Computed values

| compound | symmetry | system | theory | remark | result |
|---|---|---|---|---|---|
| clean W(110) vs. amorphous HfO₂ with 6.7 OH/nm² | - | initial uptake of tetrakis(dimethylamido)hafnium after the inhibitor hexamethyldisilazane (100 Pa; a layer with a one-molecule gap in each cell wherever it stays), precursor at 10 Pa | transition-state theory on optB88-vdW//r2SCAN+rVV10 (no better than guessing on published processes) | r2SCAN+rVV10 missed its lab check on sticking probabilities; first steps on ideal surfaces, not a film's selectivity; one patch of a glass that a learned potential made; this approach missed its lab check on selectivity | log10 of the W(110)/HfO₂ uptake rate ratio at 150 °C 0.0; log10 of the W(110)/HfO₂ uptake rate ratio at 250 °C -1.0 |
| H abstraction from SiH₄* forming SiH₃* and H* on Rh(111) functionalized with 1.9 acac per nm² | - | 1.57 nm² cell, acac: acetylacetonate | harmonic transition-state theory on optB88-vdW//rev-vdW-DF2 | the same calculation in rev-vdW-DF2 missed its lab check on clean surfaces' barriers; an adsorbed state may be short-lived; the saddle is mainly another motion than the bond's breaking | log10 kb (s⁻¹ per site, unit coverages) at 300 °C -1.9 |
| amorphous In-Ga-Zn oxide (In:Ga:Zn = 5:1:6) | - | O atom (bonded to 2 In and 2 Zn at 1.94 to 2.42 Å), defect-free, quenched sample 3 | r2SCAN with semicore states | such values missed their lab check; a learned potential made the glass | NQCC C_Q for ¹⁷O -2.78 MHz |
| interstitial H at the asymmetric 52.2° grain boundary (3 -4 0)/(2 -11 10) (Σ75) in bcc Mo | - | site ranked 66 of 210 from the most stable by a learned potential, 0.67 solute atoms per nm² | r2SCAN + Landauer transport | this method missed its lab check on pure metals' clean boundaries | solute contribution to the specific grain boundary resistance 0.015 fΩ m²; ASR (area-specific resistance) 0.960 fΩ m²; mean reflection coefficient for electrons arriving from the (3 4̄ 0) grain 53.4 %; mean reflection coefficient for electrons arriving from the (2 1̄1 10) grain 52.7 %; Landauer conductance per unit cross-sectional area 0.5529 ×10¹⁵ S/m² |
| Re₂Al | No. 139 | off-center C on the Al site | RPBE + defect scattering theory | not checked against measurements; spin-orbit coupling would change it | isotropic average of the dilute-limit defect resistivity per at.% 16.5 μΩ cm per at.% |
| gaseous Ag(CNMe)⁻ | - | singlet, in loosely held pieces, anion of: (methyl isocyanide)silver | ωB97X-D3(BJ) | - | stockholder (Hirshfeld) charge on Ag -0.84 e |
| reaction CoCp2* → Co(Cp)* + (Cp)* on Al/Co-terminated CoAl(110) | - | - | rev-vdW-DF2 | this method missed its lab check; the program warned about an electronic state; the saddle has no imaginary mode on a rigid slab; DFT didn't follow the whole path | Ea from the adsorbed reactant 0.89 eV |
| centrosymmetric orthorhombic (Pbcn) HfO₂ with Ti dopants on 6.25% of the metal sites | - | clamped to the polar phase's (111) plane at +2% biaxial strain, in its own lowest orientation, one quasi-random Hf30Ti2O64 cell | r2SCAN+rVV10 | not checked against measurements | smallest of the three pseudocubic lattice parameters 4.973 Å; bpc (apc ≤ bpc ≤ cpc) 5.151 Å; longest edge of the pseudocubic cell 5.531 Å |
| a-In–Ga–Zn–O with cation ratio In:Ga:Zn = 1:2:1 | - | Ga atom (neighbours O at 1.84, 1.87, 2.02 and 2.08 Å; H at 1.60 Å; nearest metal Ga at 3.08 Å; 1.6 Å from the defect) at interstitial H (charge -1; as H on metal; nearest metals Ga at 1.6 Å, Ga at 2.4 Å, Ga at 2.7 Å, Ga at 2.8 Å and Zn at 3.4 Å) | r2SCAN ΔSCF | not checked against measurements; a learned potential made the glass; usually not the lowest form at this charge; without the cell's charged background, about 0.2 eV higher per unit of positive charge | XPS chemical shift ΔEb of the Ga 2p level relative to its mean in the defect-free film -0.51 eV |
| a-Al₂O₃ (7.2 OH/nm²) | - | reaction [C6H5O]* + MoCl5 → Cl* + [C6H5O]MoCl4 at a full inhibitor layer of phenol (bound by phenol + OH* → C6H5O* + H2O; 3.6 per nm²), less one molecule per cell,, 1.11 nm² cell | rev-vdW-DF2//r2SCAN+rVV10 | not checked against measurements; from a constrained structure, not a true saddle; one patch of a glass that a learned potential made; the products lie above the transition state; the slab has a lower form | energy of the transition state with respect to the separated reactants -0.16 eV |
| SrTiO₃ perovskite | - | (110) film at -0.5% biaxial strain, space group C2/m, pseudocubic axes a ≤ b | DFT-LDA | not checked against measurements | a-axis lattice constant 3.841 Å; lattice parameter b 3.866 Å; lattice parameter c 3.834 Å; V/f.u. 56.94 Å3; avg. ∠M–X–M (X = anion linking MX₆ octahedra) 170.4 degrees; greatest deviation of any interaxial angle from 90° 0.6 degrees |
| gaseous Zn(SiMe3)Cl | - | - | PBE0-D3(BJ) | - | dipole moment μ 3.70 D; highest occupied molecular orbital (HOMO) energy -7.41 eV; calculated ΔE_HOMO-LUMO 6.60 eV; E_ZPE 295.8 kJ/mol; standard molar entropy at 298 K 417 J/(mol K); harmonic frequency of the strongest IR band 862 cm-1 |